Calculated properties

Q: What does PW91 give for HfI8Zr in P2 (remark: doubtful: it includes the strain energy of another functional's geometry)?
A: The E_form is -1.10 eV atom⁻¹.

Q: What does GGA-PBEsol give for CHf2N2Zr in C2 (remark: doubtful: it includes the strain energy of another functional's geometry)?
A: The E_form is -1.77 eV atom⁻¹.